DFT results

At the DFT-LDA level, Zn4MgO5 in R3m (+3% biaxial strain in the (0001) plane) shows a m_h* (harmonic average over directions) of 0.451 m_e.

According to r2SCAN meta-GGA, TiZrN2O in Cc (-3% biaxial strain in the (001) plane, other dimensions held) has a m_h* (harmonic average over directions) of 1.593 m_e.

At the DFT-LDA level, AlB5N6 in P-62m (+1.5% uniaxial strain along [1-100]) shows a m_h* (harmonic average over directions) of 0.870 m_e, a strain-induced change in total energy of 4.334 meV/atom and a uniaxial stress (tension positive) of 9.890 GPa.

At the AM05 level, Ga5AlAs6 in P-4m2 (at 6 GPa) shows a m_h* (harmonic average over directions) of 0.146 m_e.

According to PBE+D3(BJ), Al4SeS3 in P3m1 has a m_h* (harmonic average over directions) of 0.566 m_e, an arithmetic mean of the Voigt and Reuss shear moduli of 20.37 GPa, a Hill-averaged Young's modulus of 50.91 GPa, an elastic tensor component C11 of 107.0 GPa and an elastic tensor component C12 of 28.32 GPa.

According to DFT (PBE), SnHf2SiO8 in I-4m2 (-2.4% uniaxial strain along [110]) (remark: doubtful) has a m_h* (harmonic average over directions) of 3.594 m_e.

According to r2SCAN+rVV10, Pb7Bi4Se13 in C2/m (+1% uniaxial strain along [100]) has a m_h* (harmonic average over directions) of 0.792 m_e.

At the DFT-LDA level, LiSi2N3 in Cmc2_1 shows a m_h* (harmonic average over directions) of 2.529 m_e.

According to r2SCAN meta-GGA, ZrHf2SiO8 in I-4m2 (-1.5% biaxial strain in the (001) plane) has a m_h* (harmonic average over directions) of 2.594 m_e, a strain-induced change in total energy of 7.038 meV/atom and an average in-plane normal stress (+ tensile, − compressive) of -6.007 GPa.

At the r2SCAN meta-GGA level, AlIn3Cu4O8 in P2/m (+0.5% uniaxial strain along [001]) (remark: doubtful) shows a m_h* (harmonic average over directions) of 3.225 m_e.

According to DFT (PBEsol), TiZrBa2O6 in P4/mmm (+1.5% biaxial strain in the (001) plane) (remark: doubtful) has a m_h* (harmonic average over directions) of 1.206 m_e.

According to DFT-LDA, Li7AuO4 in R-3m has a m_h* (harmonic average over directions) of 2.124 m_e.